DFT results

YAl3InN5 (Imm2), on the lattice of YSc3InN5 by PBE -> theoretical lowest direct band-gap energy E_dir 0.512 eV
greenockite (cadmium sulphide), +2% axial strain in the [11-20] direction by HSE06@PBE -> theoretical lowest direct band-gap energy E_dir 2.080 eV [experiment: unstrained CdS (P63mc): band gap 2.42 eV (bulk)]
Pb2Si3C5 (P3m1), on the lattice of Sn2Si3C5 by PBE -> theoretical lowest direct band-gap energy E_dir 0.504 eV
Ca1 Hf1 O6 Sn1 Sr1 (F-43m), fixed BaCaHfSnO6 cell by HSE06@PBE -> theoretical lowest direct band-gap energy E_dir 5.379 eV
Ti3GeO8 (Cm) by PBEsol -> theoretical lowest direct band-gap energy E_dir 2.606 eV
Ge1 O4 Si1 (C2), +2.4% axial strain in the [100] direction by HSE06@PBE -> theoretical lowest direct band-gap energy E_dir 5.535 eV
N2 O1 Ti1 Zr1 (Cm), under an applied pressure of 20 GPa by HSE06 -> theoretical lowest direct band-gap energy E_dir 2.592 eV
rock-salt cesium chloride (Fm-3m), under an applied pressure of 6 GPa by GW (G0W0@LDA) -> theoretical lowest direct band-gap energy E_dir 7.309 eV [experiment: CsCl (Pm-3m) at ambient pressure: band gap 8.0 eV]
thortveitite (Sc2Si2O7) (C2/m) by GW (G0W0@PBE) -> theoretical lowest direct band-gap energy E_dir 7.391 eV
HZO (HfZrO4) (Pmmn), +1% axial strain in the [100] direction by HSE06@PBE -> theoretical lowest direct band-gap energy E_dir 6.178 eV
Ge2 N2 O1 (Cmc2_1), biaxial ε_∥ = +0.5%, (001) plane by PW91 -> theoretical lowest direct band-gap energy E_dir 2.522 eV
Hf1 O6 Pb2 Ti1 (P4/mmm) by LDA -> theoretical lowest direct band-gap energy E_dir 1.491 eV
In2Si2O7 (C2/m), -1.5% biaxial strain in the (100) plane by LDA -> theoretical lowest direct band-gap energy E_dir 3.148 eV
Al1 As1 Ga2 P2 (P3m1) by PBEsol -> theoretical lowest direct band-gap energy E_dir 1.415 eV
Cl6 Cs1 Rb1 Sn2 (P4/mmm) by PBEsol -> theoretical lowest direct band-gap energy E_dir 0.542 eV
Hf1 S4 Zr1 (P-3m1) by PBEsol -> theoretical lowest direct band-gap energy E_dir 1.449 eV